formula; space group; system; theory; remark; result
monoclinic Sr2Co2CP2; C2/m, no. 12; -; DFT (PBEsol); -; energy of formation -0.6 eV per atom
In2BiTe; P4/mmm; -; HISS; -; "density of states within about 0.2 eV of the Fermi level 0.295 states/eV per atom; mean Fermi velocity 11.47 10⁵ m/s"
Sc2Al3SiGe; P-1; P-1 order with 0% unlike pairs; HSE06 hybrid DFT; doubtful: it includes the strain energy of another functional's geometry; energy of formation -0.5 eV per atom
Pb4CdTe5; I4/mmm; +1% biaxial strain in the (001) plane; PET-OMAD-S (machine-learned potential); -; volume 33 Å³ per atom
trigonal Ta2TiSiC4; P3m1, no. 156; -2% (10-10) biaxial strain; DFT (PBEsol); -; "density of states within about 0.2 eV of the Fermi level 0.397 states/eV per atom; energy relative to the unstrained cell 8.445 meV/atom; mean in-plane stress, positive in tension -5.502 GPa"
tetragonal Ru2CoNiAl4; P4/mmm, no. 123; -; RPA@r2SCAN; -; energy of formation -0.6 eV per atom
tetragonal CaWS4; I41/a, no. 88; -; PET-MAD-S 1.6 (machine-learned potential); -; lowest optical phonon at the zone centre (negative if imaginary) 66.09 cm⁻¹
orthorhombic Li9BiSb2; Immm, no. 71; +1.5% (001) biaxial strain; HSE06 hybrid DFT; doubtful: the step to a band edge, which was taken from another method's bands, may not hold here; calculated band gap 1.0 eV
tetragonal Ag5Al2; I4/mmm, no. 139; at p = 5 GPa; optB88-vdW; -; volume 16 Å³ per atom
cubic Ga4PBi3; P-43m, no. 215; -; HSE06 hybrid DFT; -; density of states within about 0.2 eV of the Fermi level 0.018 states/eV per atom
cubic TaCoNiAl; F-43m, no. 216; -; r2SCAN meta-GGA; doubtful: a missing or small moment may come from starting with too little spin, or none; energy of formation -0.4 eV per atom
tetragonal Ca4PSe2Cl; I4/mmm, no. 139; -; r2SCAN meta-GGA; -; "shear modulus (Hill average) 32.71 GPa; Young's modulus (Hill average) 79.80 GPa; elastic constant C11 116.1 GPa; elastic constant C12 19.94 GPa; elastic constant C13 20.08 GPa"